Formula  Case  Method  Remark  Result
a free-standing (100) film of 8 cation layers cut from tetragonal (P42/nmc) ZrO2  indexed on a 3.6 × 3.6 × 5.2 Å cell, with 1 × (O replaced by 2 Cl) on each face per 37 Å² cell  r²SCAN+rVV10  not checked against measurements  mean cation–chlorine bond length for 1-fold coordinated surface chlorine 2.38 angstrom; average partial charge (Bader) on surface Cl attached to 1 cation -0.63 e; ⟨M–Cl⟩ bond length of 2-coordinated surface Cl atoms 2.75 angstrom; average Bader charge on surface Cl atoms bonded to 2 cations -0.71 e; ⟨M–O⟩ bond length of 3-coordinated surface O atoms 2.09 angstrom; average Bader charge on surface O atoms bonded to 3 cations -1.29 e
dissociative ionization of gas-phase NbF₄ by electron impact to give NbF₃⁺ + F + 2e⁻  -  ωB97M-V//ωB97X-D3(BJ)  not checked against measurements  thermochemical onset at 0 K 14.02 eV
amorphous indium gallium zinc oxide with an atomic ratio of In:Ga:Zn = 4:1:1  O atom (neighbours In at 2.17 Å (which has 6 O), In at 2.20 Å (6 O), In at 2.22 Å (5 O), In at 2.35 Å (6 O); 3.88 Å from the defect) at an O vacancy holding one H (charge +1; as H on metal; the missing O was bonded to 4 In; nearest metals In at 2.0 Å, In at 2.1 Å, In at 2.2 Å, In at 2.8 Å and In at 3.7 Å)  LAK on r²SCAN geometries  such values missed their lab check; a learned potential made the glass  ¹⁷O NMR quadrupolar coupling parameter C_Q 1.82 MHz; η (EFG) 0.28
amorphous SiO2 with 4.1 Si-CH3 per nm²  reaction Hf(MeCp)2Me(OMe) → Hf(MeCp)2(OMe)* + Me* (opening one of the surface's Si-O bonds; Hf(MeCp)2Me(OMe) = methoxo(methyl)bis(methylcyclopentadienyl)hafnium), 1.45 nm² cell, gas at 10 Pa  transition-state theory on optB88-vdW//r²SCAN+rVV10  r2SCAN+rVV10 missed its lab check on sticking probabilities; a lower path may exist; may include the release of crowding strain; one patch of a glass that a learned potential made; the slab may have a lower form  log10(net TOF / s⁻¹) at 150 °C, without competing reactions -18.3; log10(net TOF / s⁻¹) at 250 °C, without competing reactions -15.5; log10(net TOF / s⁻¹) at 350 °C, without competing reactions -13.7; log10(net TOF / s⁻¹) at 450 °C, without competing reactions -12.3
CHCHCHCHCC(ads) on Mo(111)  -  rev-vdW-DF2  -  closest C(ads)–Mo(surf) contact 2.12 angstrom; longest C–C bond in the adsorbed species 1.45 angstrom
dissociation of Mo(HCl)(NH)Cl₄* into Mo(NH)Cl₄* and HCl* on Mo/N-terminated β-Mo₂N(001)  -  rev-vdW-DF2  -  r(Mo···Cl) of the scissile bond in the transition structure 2.97 angstrom; magnitude of the imaginary vibrational wavenumber at the saddle point, slab kept rigid 56 cm⁻¹; net Bader charge of the adsorbate at the transition state -1.48 e; ΔZPE‡ (forward) 0.02 eV
D03 LaMg₃  DFT-r2SCAN optimised crystal structure  r²SCAN + Boltzmann transport with a constant relaxation time  this method missed its lab check on Hall coefficients for a constant mean free path  ordinary Hall effect (OHE) coefficient at 295 K (weak field, negative for electrons) -2.99 ×10⁻¹⁰ m³/C
gas-phase dissociative ionization e⁻ + Si(OMe)2 → Si(OMe)⁺ + OCH3 + 2 e⁻  -  ωB97M-V//ωB97X-D3(BJ)  not checked against measurements  thermochemical onset at 0 K 10.83 eV
the gas-phase reaction Si(CH3)3(OCH3) + C6H5OH → Si(CH3)3(OC6H5) + CH3OH  second reactant: a molecular model of a phenolic hydroxyl; surface modeled: an oxidised carbon mask, or a resist  r²SCAN-D4//ωB97X-D3(BJ)  not checked against measurements  ΔHr(T = 298 K) 2.9 kJ mol⁻¹
W substituting for Ni at the Σ3 (112)[1-10] symmetric tilt grain boundary in CsCl-type NiAl  2.49 solute atoms per nm²  DFT-r2SCAN  -  nearest-neighbor W-Al distance (shortest) 2.51 angstrom; nearest-neighbor W-Ni distance (shortest) 2.79 angstrom; Bader charge of the W solute -3.02 e; normal expansion relative to the clean grain boundary 0.12 angstrom
hafnon (HfSiO₄)  V_O-V_Si complex, charge -1, spin 1/2, about C1 symmetry, nucleus: Si with 4 O at 1.62 to 1.63 Å, 5.46 Å from the atom with the most spin  PBEsol on HSE06 geometries  this charge is never the stable one; the isotropic part lacks core polarization  ²⁹Si Fermi contact term -1.11 MHz; ²⁹Si dipolar hyperfine coupling T (A∥ = a_iso + 2T) -0.25 MHz
decomposition of surface-bound CH₃C(C)C(CH₂)CH₂ to surface-bound CH₂CCH₂ and CH₃CC on aluminum-terminated RuAl(100)  -  harmonic transition-state theory on r²SCAN+rVV10//rev-vdW-DF2  the same calculation in rev-vdW-DF2 missed its lab check on barriers  200 °C forward rate constant, log10(k/s⁻¹) -7.4; 300 °C forward rate constant, log10(k/s⁻¹) -3.8; 400 °C forward rate constant, log10(k/s⁻¹) -1.2; log10(k_rev/s⁻¹) at 300 °C, per site at unit coverages 1.9
gaseous SO2  name: sulfur dioxide  ωB97M-V//ωB97X-D3(BJ)  -  cation energy change on optimisation from the neutral molecule's geometry -0.17 eV; change in anion energy upon geometry optimization from the neutral structure -0.33 eV
surface decomposition of HCO* to CO* + H* on the Si termination of TiSi₂(111) in the C54 phase  -  harmonic transition-state theory on rev-vdW-DF2  this method missed its lab check on barriers; no saddle was found on the path  200 °C forward rate constant, log10(k/s⁻¹) 7.4; 300 °C forward rate constant, log10(k/s⁻¹) 8.7; 400 °C forward rate constant, log10(k/s⁻¹) 9.6; log10(k_rev/s⁻¹) at 300 °C, per site at unit coverages 5.4
NH₂/NH-terminated β-Si₃N₄(0001) (6.0 and 6.0 nm⁻², respectively)  etch step (*N)2(*NH)SiF + CHF3(g) → (*N)2SiF2 + *NH(CHF2) (CHF3 breaking the Si-N back bond (to *NH)), A = 1.50 nm² per surface cell  r²SCAN+rVV10  this method missed its lab check on barriers  reaction barrier with respect to the adsorbed reactant 4.41 eV; energy of the transition state relative to the isolated reactants 4.02 eV; reverse barrier 1.33 eV; overall activation energy, taken as the largest climb from any state to a later one 4.41 eV
bare W(110)  reaction Hf(NMe2)4 → C8H23HfN4* + H* (by C-H scission; Hf(NMe2)4 = tetrakis(dimethylamido)hafnium) at a full inhibitor layer of bis(dimethylamino)dimethylsilane (bound by SiMe2(NMe2)2 → SiC4H12N* + C2H6N*; 1.3 per nm²), 1.48 nm² cell, gas at 10 Pa  transition-state theory on optB88-vdW//r²SCAN+rVV10  not checked against measurements; an unconfirmed saddle; assumes that the H is carried off; the inhibitors move aside, over an unknown barrier; with estimated vibrations  log10(net TOF / s⁻¹) at 150 °C, without competing reactions -15.4; log10(net TOF / s⁻¹) at 250 °C, without competing reactions -13.7; log10(net TOF / s⁻¹) at 350 °C, without competing reactions -12.6